Computed values

| compound | space group | system | theory | 2D migration barrier in the (0 0 1) plane [eV] | highest solute-jump saddle-point energy E_sp [eV] | upper bound on the 3D migration barrier [eV] |
|---|---|---|---|---|---|---|
| La2O3 | P-3m1 | Sc migration by the vacancy mechanism, hexagonal, on La's site, paired with a vacancy of La, charge -3 | r2SCAN | 1.73 | 1.64 | 1.88 |